crystal; space group; functional; formation enthalpy [eV/atom]
Mg₂Au₄GaSn; R3̄m; r²SCAN; -0.32
NaPF₆·H₂O; Pnna; r²SCAN; -2.44
Hf2RhAu; C2/m; r²SCAN; -0.77
Tl₃Pu₂Br₈; C2/m; r2SCAN+rVV10; -1.42
Zr4CoAl; P4/mcc; r²SCAN; -0.24
HgZnO₂; Pna2₁; r²SCAN; -0.93
C₂₀H₁₆Cu₂N₄O₂₁V₈; P1̄; r2SCAN+rVV10; -1.02
C₉H₁₉O₄PSi; P2₁; r2SCAN+rVV10; -0.37
Zr2VAl; P4/mmm; r²SCAN; -0.25
Y₆BiSb₃Te₂; C2/m; r2SCAN+rVV10; -1.45
Ba₂Pd₂Ga; Immm; r²SCAN; -0.61
YNiGaAl₃; Cmcm; r²SCAN; -0.59